Cu (Fm-3m), solute Pb on the (111) surface, unreconstructed, with the B step (close-packed, with a triangular microfacet), on the vicinal (332) surface with terraces 11.7 Å wide, one Pb per 7.6 Å of step, with Pb in place of a top-layer Cu atom at the step's foot / DFT-PBEsol / height h above the ideal (unrelaxed) step edge -1.50 Å / in-plane offset Δx from the unrelaxed step edge in the step-down direction 1.05 Å / nearest Pb–Cu separation 2.54 Å
gas-phase Rh(C$_{2}$H$_{4}$)(acac) + CH$_{4}$ oxidative addition yielding RhH(C$_{2}$H$_{4}$)(acac)(CH$_{3}$), acac: acetylacetonate / PW6B95-D3(BJ)//ωB97X-D3(BJ) (remark: the same calculation in ωB97M-V missed its lab check on activation energies; the saddle lies below the product) / enthalpy barrier at 298 K with respect to the free reactants on the singlet potential energy surface -1.0 kJ/mol
gas-phase reaction Hf(CH3O)3Cp + Si(OH)(CH3)(OSiH3)2 → Hf(OSi(CH3)(OSiH3)2)(CH3O)2Cp + CH3OH, second reactant: a molecular model of a silanol beside a methyl; surface modeled: a low-k organosilicate / transition-state theory with Eckart tunneling on ωB97M-V//ωB97X-D3(BJ) (remark: not checked against measurements; overstated, as the saddle lies below the reactants) / log10 of the per-collision reaction probability at 100 °C in the high-pressure limit -2.5
gas-phase protolytic ligand exchange between AlH(CH$_{3}$)$_{2}$ and CH$_{3}$C(O)OH forming Al(CH$_{3}$C(O)O)(CH$_{3}$)$_{2}$ and H$_{2}$ / r2SCAN-D4//ωB97X-D3(BJ) / H(products) − H(reactants) at 298 K -217.0 kJ/mol
clean InP(110), Si atom (in Cl2HSi; bonded to H and 2 Cl, and to P of the surface) of reacted SiHCl3 (split into Cl2HSi (on P) and Cl (on In)), coverage 0.68 per nm² / r2SCAN ΔSCF on r2SCAN+rVV10 geometries (remark: not checked against measurements; other products may be lower) / Si 2p3/2 binding energy shift vs. gaseous SiHCl$_{3}$ (reference Si bonded to H and 3 Cl) -2.26 eV / ΔE$_{IS}$(Si 2p3/2) relative to Si bonded to H and 3 Cl in gaseous SiHCl$_{3}$ -0.10 eV / ΔE$_{FS}$(Si 2p3/2) relative to Si bonded to H and 3 Cl in gaseous SiHCl$_{3}$ -2.16 eV
Si$_{0.5}$Ge$_{0.5}$(100)-(2×1) fully H-terminated on the dimers, with 0.8 F per nm² on former H sites, recoil ejection of SiF from the surface, kick along the outward normal to the group SiF as a whole, which has 2 Si-Si and 1 Si-Ge bonds to the surface and whose Si lies 1.57 Å below the highest atom, 1.22 nm² cell at 0 K / HSE06 on r2SCAN geometries (remark: not checked against measurements) / energy required to fully detach neutral SiF without re-optimisation of either fragment 6.32 eV
(0001) surface of AlN with three fluorine atoms for every four outermost aluminum atoms, F atom (bonded to W; F-W 1.80 Å; one of 3 alike) of intact adsorbed WF6, coverage 1.00 per nm² / PBEsol ΔSCF on r2SCAN+rVV10 geometries (remark: not checked against measurements; the slab has an unscreened polarization field; a bond of the surface opens; less sure, as electrons probably drifted into a level that the hole pulls down) / F 1s binding energy shift relative to F bonded to W in gas-phase WF$_{6}$ -0.13 eV
InAl$_{3}$As$_{4}$ (#215), substitutional Nb on the Al site, an ordered alloy / DD-RSH-CAM / lower limit of the stable charge states -1 e
In vacancy with 2 added H atoms near the amorphous Al$_{2}$O$_{3}$/bixbyite In$_{2}$O$_{3}$(001) interface, 3.7 Å into the bixbyite In2O3 from interface 1 / HISS (remark: one site in one model; the same calculation in HSE06 missed its lab check) / ε(+2/0) − E$_{VBM}$ of bixbyite In$_{2}$O$_{3}$ 1.41 eV / ε(+2/-1) − E$_{VBM}$ of bixbyite In$_{2}$O$_{3}$ 1.47 eV / ε(0/-1) − E$_{VBM}$ of bixbyite In$_{2}$O$_{3}$ 1.58 eV
substitutional W on Si sites at the (113) twin boundary in C54 TiSi$_{2}$, 1.4 solute atoms per nm², with a the shortest axis and c the longest / RPBE (remark: not checked against measurements) / most-stable-site segregation energy, bulk TiSi$_{2}$ same-site reference, negative when bound -1.65 eV
amorphous InGaO_x (In/Ga = 1/2), O atom (neighbours Ga at 1.79 Å (which has 4 O), Ga at 1.87 Å (4 O), Ga at 2.08 Å (5 O)), defect-free, quenched sample 4 / r2SCAN ΔSCF (remark: not checked against measurements; a learned potential made the glass) / O 1s core-level shift (CLS) from the mean O binding energy in the pristine film -0.37 eV
a shorted capacitor of polar (Pca21) Hf0.5Zr0.5O2 (111) between Ru(0001) electrodes, 6 cation planes thick, ordered alloy, hcp Ru strained to fit the film, abrupt single-domain model, polarization counted from cubic fluorite, with Mg in place of all the outermost cations and 1 O removed for each outermost cation at its top interface, polarized away from the top interface, at the interface that the polarization points toward / r2SCAN+rVV10 (remark: not checked against measurements) / N$_{contacts}$/A for Hf(film)–Ru(electrode) 13.3 per nm² / minimum Hf(film)–Ru(electrode) interatomic distance d$_{min}$ 3.01 Å / average Hf(film)–Ru(electrode) contact distance 3.33 Å
zinc-blende GaAs (F-43m), N on As's site next to Si on As's site, charge -1, Cs symmetry, local vibrational mode: the 3rd highest of 6 / PBEsol at r2SCAN's lattice / harmonic frequency calculated in the 64-atom host supercell with one k-point 421 1/cm
intermediate of the gas-phase ligand exchange AlF3 + Al(N(CH3)2)3 → Al(N(CH3)2)F2 + Al(N(CH3)2)2F, singlet, with both the old and the new bonds / PBE0-D3(BJ)//ωB97X-D3(BJ) (remark: not checked against measurements) / H$_{rel}$ (298 K, separated reactants as zero) -238.2 kJ/mol
Mg interstitial in hydrogenated amorphous silicon carbonitride (a-SiCN:H, 21 at.% H), charge 0, mean over cells / HSE06 on r2SCAN geometries (remark: not checked against measurements; the glass is a bond-switching model; the guest binds to a flaw of the glass in some cells; a lower path may be missing; the glass settles at the lowest site, which raises the barrier) / activation barrier for moving 10 Å from the ground-state site 2.70 eV
amorphous SiO2 with 4.1 OH per nm², O atom (in C12H28HfO4; bonded to C and Hf; O-C 1.41 Å, O-Hf 1.94 Å) of reacted Hf(OiPr)4 (split into C9H21HfO3 (on O) and C3H7O (on Si)), coverage 0.34 per nm² / PBEsol ΔSCF on r2SCAN+rVV10 geometries (remark: not checked against measurements; one small patch, and a learned potential made the glass; the surface is metastable, as it has a lower form; other products may be lower) / core-level O 1s binding-energy shift (relative to O bonded to C and Hf in gaseous Hf(OiPr)4) -0.70 eV
isolated W adatom on H-terminated Si(100)-(2×1) (one H per dimer atom), including any reaction with the surface / rev-vdW-DF2 (remark: the same calculation in r2SCAN+rVV10 missed its lab check; an atom lies within the surface; it reacts with the surface, and a lower structure may well be missing) / single-atom adsorption strength relative to the gas-phase atom (higher = more strongly bound) 5.31 eV
β-Si$_{3}$N$_{4}$(0001) functionalized with 6.0 OH and 6.0 NH per square nanometer, reaction O-H* + AlMe3 → O-AlMe2* + CH4 (first ligand exchange), 1.50 nm² cell / transition-state theory on HSE06-D3(BJ)//r2SCAN+rVV10 with a ωB97M-V cluster correction (remark: r2SCAN+rVV10 missed its lab check on barriers) / base-10 logarithm of the forward reaction rate (s⁻¹ per vacant site) for the gaseous reactant at 1 Torr and 200 °C 4.7 / base-10 logarithm of the forward reaction rate (s⁻¹ per vacant site) for the gaseous reactant at 1 Torr and 300 °C 3.9 / base-10 logarithm of the forward reaction rate (s⁻¹ per vacant site) for the gaseous reactant at 1 Torr and 400 °C 3.4 / decadic logarithm of the unimolecular rate constant (s⁻¹) for reaction of the adsorbed complex at 100 °C 3.4 / decadic logarithm of the unimolecular rate constant (s⁻¹) for reaction of the adsorbed complex at 200 °C 5.4 / decadic logarithm of the unimolecular rate constant (s⁻¹) for reaction of the adsorbed complex at 300 °C 6.7
rutile GeO$_{2}$, vacancy–As defect pair (V$_\text{O}$–As$_\text{Ge}$), charge 0, spin 1/2, about Cs symmetry, nucleus: O with 3 Ge at 1.85 to 1.94 Å, 1.94 Å from the atom with the most spin / DFT-HSE06 (remark: this charge is never the stable one) / principal component of A(¹⁷O) with the smallest absolute value -64.9 MHz / intermediate-magnitude principal value of the ¹⁷O hyperfine tensor -65.0 MHz / ¹⁷O principal hyperfine coupling constant (largest in magnitude) -96.5 MHz / core-polarisation term of the isotropic ¹⁷O HFCC 7.41 MHz
NbAl3 (I4/mmm), Be on Al's site, the lowest of the inequivalent sites / DFT-r2SCAN / Be Bader charge 0.29 e / Be site moment, m(Be) 0 μ_B / V$_{rel}$ -4.6 Å³ / nearest Be–Nb separation 2.68 Å / nearest Be–Al separation 2.83 Å
monoclinic Ga$_{2}$O$_{3}$, vacancy–Al defect pair (V$_\text{O}$–Al$_\text{Ga}$), on the Ga site with 6 O neighbours at a mean 2.00 Å and the O site with 3 Ga neighbours at a mean 1.87 Å, net spin 1 μB at charge +1 and 0 μB at charge 0, in a metastable form at charge +1 / DFT-HSE06 (remark: one charge is never the lowest (negative U); the pair isn't bound at some charges; such values missed their lab check) / Franck–Condon shift d$_{FC}$ in charge state +1, from the geometry of charge state 0 1.26 eV / S (q = +1, from the q = 0 geometry) 42 / effective phonon energy at charge +1, +1/0 configuration coordinate 25 meV / Franck–Condon shift d$_{FC}$ in charge state 0, from the geometry of charge state +1 1.41 eV / S (q = 0, from the q = +1 geometry) 39 / effective phonon energy at charge 0, +1/0 configuration coordinate 32 meV
GaP, S–O defect pair (S$_\text{P}$–O$_\text{P}$), charge +1, spin 1/2, about Cs symmetry, nucleus: P with 4 Ga at 2.36 Å, 5.98 Å from the atom with the most spin, mean of 2 alike / PBEsol on HSE06 geometries (remark: this charge is never the stable one; the isotropic part lacks core polarization; in a test radical the isotropic part was over 25% off the all-electron value) / ³¹P isotropic hyperfine interaction a$_{iso}$ 48.0 MHz / axial hyperfine parameter b of phosphorus-31 (with A∥ = a + 2b) 5.64 MHz
reaction Ru(tmm)(CO)3* → Ru(CO)3* + tmm* on Al/Ru-terminated RuAl(110), tmm: trimethylenemethane / rev-vdW-DF2 (remark: DFT didn't follow the whole path) / transition-state Ru–C bond length for the bond being broken 2.21 Å / magnitude of the TS imaginary frequency with the slab atoms held fixed 45 1/cm / Q$_{ads}$^TS (Bader, net) -1.89 e / change in forward activation energy on including zero-point energy -0.09 eV
a-InGaZnO (In:Ga:Zn = 3:1:2), O atom (neighbours Zn at 1.94 Å (which has 4 O), In at 2.16 Å (6 O), In at 2.33 Å (6 O), In at 2.34 Å (5 O)), defect-free, quenched sample 7, 1 eV broadening, energy scale calibrated to ZnO's measured peak / r2SCAN with a full core hole (remark: such values missed their lab check; a learned potential made the glass) / leading-edge position of the O K-edge XAS at σ$_{abs}$ = 0.25 Mb 531.61 eV / O K-edge XAS centroid (528–548 eV) 538.05 eV / energy position of peak 1 of 2 in the O K-edge X-ray absorption near-edge structure 533.3 eV / O K-edge absorption peak energy (2nd of 2 peaks) 536.9 eV